Na on Zr's site in amorphous Zr41Si11N48, mean over sites by RPBE on r2SCAN geometries (remark: not checked against measurements; a learned potential made the glass; other atoms move most in some hops; some hops don't start from their lowest state; sites were chosen for an easy hop of the host's atom) => activation barrier for a jump into an adjacent vacant Zr site 0.37 eV
La_Zr in a-Zr41Si11N48, unweighted average over sites by RPBE on r2SCAN geometries (remark: not checked against measurements; a learned potential made the glass; sites were chosen for an easy hop of the host's atom) => activation barrier for a jump into an adjacent vacant Zr site 1.21 eV